ZrGeSb in P4/nmm, shear strain of +3% between the [100] and [001] directions by PET-MAD-S 1.6 (machine-learned potential) -> strain energy 5.136 meV per atom, τ$_{shear}$ 2.481 GPa